1. bare bixbyite-type Y<sub>2</sub>O<sub>3</sub>(111), ligand transfer O* + SiF4 → O-SiF3* + F*, which hands F to a top Y atom (originally bonded to 5 O), 1.94 nm^2 surface supercell: ωB97M-V//r2SCAN+rVV10 (remark: not checked against measurements; the ligand ends on another atom) reaction energy with the separated reactants as the zero of energy -2.94 eV
2. reaction HI* → H* + I* on Ru(0001) precovered with 1.3 dmbd per nm², 1.59 nm² cell, dmbd: 2,3-dimethylbutadiene: RPBE//rev-vdW-DF2 (remark: not checked against measurements) ΔE<sub>rxn</sub> (species adsorbed separately) -2.28 eV
3. dissociation of adsorbed CO<sub>2</sub> into CO* and O* on Al-terminated Ni<sub>2</sub>Al<sub>3</sub>(10-11): RPBE//rev-vdW-DF2 (remark: not checked against measurements) ΔE<sub>rxn</sub> (species adsorbed separately) -0.63 eV
4. amorphous phase of As<sub>2</sub>Se<sub>3</sub>, reaction As-Se + H2 → As-H + H-Se of one molecule with one As-Se bond, at one 2.46 Å bond picked as typical, with the attacked As bonded to 3 Se, and the leaving Se to 1 Se and 1 As at an angle of 108° to the bond: r2SCAN on r2SCAN+rVV10 geometries (remark: the same calculation in r2SCAN+rVV10 missed its lab check on reaction energies; a learned potential made the glass) energy of reaction from the separated gas molecule and glass, negative when energetically favored 0.43 eV
5. Si<sub>52</sub>N<sub>56</sub>H<sub>16</sub> model of Si-rich a-SiN:H with 13% hydrogen content, reaction Si-Si + H2 → Si-H + H-Si of one molecule with one Si-Si bond, at one 2.26 Å Si–Si bond selected for a low-lying TS, attacked centre linked to 3 N and 1 Si, leaving centre to 3 N and 1 Si with its back bonds at 96°, 109° and 122° to that bond: PBE0-D3(BJ) on r2SCAN+rVV10 geometries (remark: the same calculation in r2SCAN+rVV10 missed its lab check on reaction energies; the glass is a bond-switching model) energy of reaction from the separated gas molecule and glass, negative when energetically favored -0.19 eV
6. otherwise clean InN(10-10), reaction NH2* + H* → NH* + H2(g) (elimination from an adsorbed fragment; the group's H leaves with the other site's H, and its N atom bonds to that site) at two bonded surface atoms (In-NH2 and N-H), 1.61 nm² cell: RPBE//r2SCAN+rVV10 (remark: not checked against measurements; the surface rearranged as it relaxed) reaction energy to the separated products 3.25 eV, reaction energy ΔE before by-product desorption, products adsorbed 3.30 eV, E<sub>des</sub> of the gaseous product -0.05 eV
7. reaction Al(acac)(CH3)2* → Al(acac)(CH3)* + CH3* on Al/Cu-terminated θ-CuAl2(101), acac: acetylacetonate: RPBE//rev-vdW-DF2 (remark: this method puts whole depositions too far uphill) ΔE<sub>rxn</sub> (species adsorbed separately) -0.50 eV
8. CHCHCCHCHCHCC* + O* → CHCHCCCHCHCC* + OH* step on the (100) surface of Rh: RPBE//rev-vdW-DF2 (remark: not checked against measurements) ΔE<sub>rxn</sub> (species adsorbed separately) -0.01 eV
9. clean α-quartz SiO<sub>2</sub>(0001) terminated with Si–O–Si bridges, reaction ZrCl4 → ZrCl3* + Cl* (dissociative adsorption), slab area 1.44 nm² per cell: HSE06-D3(BJ)//r2SCAN+rVV10 (remark: not checked against measurements; another bond may react more easily; may be largely strain) E<sub>rxn</sub> of the product vs. separated reactants 3.29 eV
10. the reaction SiH3CH3* → SiH2CH3* + H* on Si-terminated NiSi2(111) precovered with 1.7 PF3 per nm², 1.15 nm² cell: rev-vdW-DF2 (remark: not checked against measurements; an adsorbed state may be short-lived) ΔE<sub>rxn</sub> (species adsorbed separately) -0.81 eV
11. reaction cyclo[CH2CHCHCHCHCH]* → C6H6* + H* on Si/Ti-terminated C54-TiSi2(131) (axes a < b < c): rev-vdW-DF2 (remark: not checked against measurements) ΔE<sub>rxn</sub> (species adsorbed separately) -0.40 eV
12. the reaction Hf(NH3)F* → Hf(NH2)F* + H* on Hf/N-terminated HfN(100): optB88-vdW//rev-vdW-DF2 (remark: this method puts whole depositions too far uphill) ΔE<sub>rxn</sub> (species adsorbed separately) -1.93 eV
13. step SiCl<sub>3</sub>* → SiCl<sub>2</sub>* + Cl* on Si-precovered CsCl-type RuSi(110) (Ru/Si termination, 14.4 Si nm⁻²), cell cross-section 0.97 nm^2: r2SCAN+rVV10//rev-vdW-DF2 (remark: not checked against measurements; the surface itself rearranges) ΔE<sub>rxn</sub> (species adsorbed separately) -0.04 eV
14. reaction Al(CH3CH(CH2)CH3)(Me-amd)* → Al(Me-amd)* + CH3CH(CH2)CH3* on Al/Cu-terminated η2-CuAl(001) (axes b < c < a), Me-amd: N,N'-dimethylacetamidinate: r2SCAN+rVV10//rev-vdW-DF2 (remark: this method puts whole depositions too far uphill) ΔE<sub>rxn</sub> (species adsorbed separately) 0.82 eV
15. β-Si<sub>3</sub>N<sub>4</sub>(0001) surface with 6.0 NH<sub>2</sub> and 6.0 NH groups per nm², etch step (*N)2(*NH)SiF + HF(g) + HF(g) → (*N)2SiF2···*NH2 + HF(g) (HF adding across the Si-N back bond (to *NH), with a second HF as the proton's relay), 1.50 nm^2 surface supercell: RPBE//r2SCAN+rVV10 (remark: not checked against measurements) reaction energy from the separated reactants to the separated products 0.65 eV, energy of reaction from the isolated reactants to the adsorbed products, without desorption 0.20 eV, desorption energy (E<sub>des</sub>) of the gas-phase product 0.45 eV
16. amorphous phase of Hf<sub>2</sub>Si<sub>2</sub>O<sub>5</sub>N<sub>2</sub>, reaction Si-O + H2 → Si-H + H-O of one molecule with one Si-O bond, one typical bond, r = 1.66 Å, attacked Si with CN_O = 2 and CN_N = 2, leaving O with CN_Si = 1 and CN_Hf = 2, leaving-atom angles to the bond 92°/97°: rev-vdW-DF2 on r2SCAN+rVV10 geometries (remark: the same calculation in r2SCAN+rVV10 missed its lab check on reaction energies; a learned potential made the glass; other bonds change too; the search is unsure in glasses with a metal) energy of reaction from the separated gas molecule and glass, negative when energetically favored 1.77 eV